amorphous HfO2 with 6.7 OH groups/nm², surface Hf atom (bonded to 6 O, and to N of the adsorbate; 3.0 Å below the adsorbate-free surface's top heavy atom) beside reacted Hf(NMe2)4 (turned into C8H25HfN4 (with H from the slab, on Hf and O)), coverage 0.84 × 10¹⁴ cm⁻² by r2SCAN+rVV10 (remark: one small patch, and a learned potential made the glass; other products may be lower) => minimum Hf–O bond length 2.05 Å, max. Hf-O bond distance 2.22 Å, bond length between surface Hf and adsorbate N 2.42 Å